DFT results

compound  case  functional  remark  result
bixbyite scandium oxide  complex of zirconium replacing scandium and hydrogen at an interstitial site (Zr_{Sc}–Hᵢ), charge 0, C1 symmetry, local vibrational mode: the 2nd highest of 3  PBEsol at r2SCAN's lattice  -  harmonic mode frequency ω (80-site supercell, Brillouin zone sampled at one point) 1238 cm-1
hydroxylated m-HfO₂(001) surface at a bridging OH coverage of 7.6 nm⁻²  band of the antisymmetric Hf-O stretch of O bonded to two Hf and Mo (mixed with the skeletal bend at Mo bonded to Cl and five O; skeletal bend at Hf bonded to seven O; one mode per cell) at the reacting site after the step O-H* + MoO2Cl2 → O-MoO2Cl* + HCl, cell area 1.1 nm²  GGA-PBEsol  such values missed their lab check in r2SCAN+rVV10; the product may have lower forms; less sure, as it couples to atoms that were held  harmonic frequency ω 642 cm-1